First-principles data

hexagonal SmMn6Ge6 in P6/mmm, #191
functional: PBEsol
remark: doubtful
unit-cell parameter a: 5.102 Å
unit-cell parameter c: 8.063 Å

tetragonal Pu2Pt2In in P4/mbm, #127, (100)-oriented surface, 3.8 Å slab
functional: PBEsol
remark: not the ground state
mean NN distance: 2.651 Å
slab thickness between the outermost nuclei: 2.955 Å
minimum distance between any two atoms: 2.563 Å

tetragonal ordered Sr0.5Ca2.5Mg2 in P4/mmm, #123, (110)-oriented surface, 11.1 Å slab
functional: SevenNet-l3i5 (machine-learned potential)
surface formation energy: 0.3 J/m²

monoclinic CaSc2Zn9 in C2/m, #12
functional: PBEsol
remark: without LO-TO splitting
highest optical phonon frequency at Γ: 254 1/cm

cubic Ti6CSb2 in Fm-3m, #225, (111)-oriented surface, 19.1 Å slab
functional: LDA
N(E) within ~0.2 eV of EF: 1.103 states/eV per atom

orthorhombic MoRuAl4 in Cmmm, #65, (010)-oriented surface, 16.9 Å slab
functional: LDA (VWN)
remark: doubtful: it includes the strain energy of another functional's geometry
surface formation energy: 1.2 J/m²

monoclinic ordered SnSSe0.5Te0.5 in Pm, #6, free-standing 2D crystal, number of layers: 2
functional: v2-sregTM
remark: doubtful
electron work function: 5.8 eV

tetragonal KNa4CuO2Se in P4/mmm, #123, Sb dopant on a Se site, substitution level 1/4
functional: PBEsol
substitution energy E_sub: 2.9 eV

tetragonal MnGaGe in P4/nmm, #129, Co dopant on a Mn site, substitution level 1/8
functional: PBEsol
remark: doubtful
substitution energy E_sub: -0.2 eV

Mg2Si in Pnma, (010) surface, 6.3 Å film
functional: vdW-DF2
remark: doubtful: it includes the strain energy of another functional's geometry
surface formation energy: 0.7 J/m²

tetragonal RuCo2Ni3Al6 in I4mm, #107, neutral Al vacancy (site 3 of 3), pure-element reservoirs, 24-atom supercell
functional: PBEsol
formation energy E_f: 3.0 eV

rhombohedral SrMgBiI in R-3m, #166
functional: r2SCAN+D3(BJ)
mean atomic volume: 37 Å^3/atom

orthorhombic BaNiO2 in Cmcm, #63
functional: vdW-DF-cx
calculated maximum gap around the Fermi energy: 0.368 eV
calculated E_LUMO − E_HOMO: 0.368 eV

tetragonal Ca2RhPd3Ge4 in P-4m2, #115
functional: r²SCAN
N(E) within ~0.4 eV of EF: 0.429 states/eV per atom

tetragonal TiIr2Cu in P4/mmm, #123, neutral Ir vacancy, pure-element reservoirs, 32-atom supercell
functional: HSE06
remark: doubtful: it includes the strain energy of another functional's geometry
formation energy E_f: 2.0 eV

CoSbO4 in C2/c
functional: PBEsol+DMFT
remark: doubtful: the run may have ended in a false, metastable or unconverged electronic or spin state
calculated band-gap energy: 1.3 eV

tetragonal manganese(II) nitride in P4/mmm, #123, Fe dopant on a Mn site (5-fold site), substitution level 1/24
functional: HSEsol
net magnetic moment of the simulation cell (spin only): 0.990 μB
largest on-site spin moment: 3.861 μB

rhombohedral Hf12Zn11CoN4 in R3m, #160
functional: LDA
remark: doubtful: the average over energy may be far from the value at the Fermi level itself, and can even change the other way
N(E) within ~0.4 eV of EF: 0.588 states/eV per atom

hexagonal Zr3IrNi2Zn3 in P-62m, #189
functional: vdW-DF2
N(E) within ~0.2 eV of EF: 0.781 states/eV per atom

orthorhombic ordered In0.6Ga0.4P in Imm2, #44, (100)-oriented surface, 8.0 Å slab
functional: HSE06
electron affinity χ: 3.8 eV

PdV2S2Se4 in C2/m
functional: HSE06
calculated band-gap energy: 0.0 eV

cubic AgCuAl6 in Fm-3m, #225, Pt dopant on a Cu site, substitution level 1/4
functional: LDA
remark: doubtful
N(E) within ~0.4 eV of EF: 0.378 states/eV per atom

HfTaVC2 in R3m, neutral Ta-on-Hf antisite, 35-atom cell
functional: PBEsol
N(E) within ~0.4 eV of EF: 0.387 states/eV per atom

LiNiSO4F in P-1, Pb substituting for Li, 1 in 4
functional: PBEsol
calculated E_LUMO − E_HOMO: 0.000 eV

plumboselite (Pb3SeO5) in Cmc21, Sb substituting for Se, 1 in 4
functional: rVV10
substitution energy E_sub: 0.2 eV

rhombohedral Hf4Ti4C5 in R3m, #160, Mo dopant on a Ti site (3-fold site), 25% Mo-doped
functional: PBEsol+DMFT
largest screened d-shell local moment in the paramagnetic phase: 0.091 μB
maximum short-time (τ = 0) d-shell moment: 1.771 μB

tetragonal Nb4GaSb2 in I4/mcm, #140
functional: PBEsol
wavenumber of the lowest-lying optical phonon at the Brillouin zone centre (negative if imaginary): 79.90 1/cm

tetragonal Mn5FeCo4 in P4/mmm, #123
functional: r²SCAN
remark: doubtful
mean atomic volume: 12 Å^3/atom

tetragonal AgBGeO4 in I-4, #82
functional: RS-DDH
calculated maximum gap around the Fermi energy: 4.543 eV
calculated E_LUMO − E_HOMO: 4.543 eV

Hf3Zr2MnGaSb2 in Amm2
functional: PBEsol+SOC
N(E) within ~0.4 eV of EF: 0.621 states/eV per atom
largest on-site spin moment: 3.523 μB
max. abs. orbital moment on a single atom: 0.027 μB

orthorhombic RuCo4Ni in Amm2, #38, (110)-oriented surface, 5.3 Å slab
functional: WC
remark: doubtful: it includes the strain energy of another functional's geometry
surface formation energy: 3.4 J/m²

cubic Ba4CaTa3O12 in Im-3m, #229, C dopant on an O site (next to 1 Ta), 8.33% C-doped
functional: PBEsol
N(E) within ~0.4 eV of EF: 0.295 states/eV per atom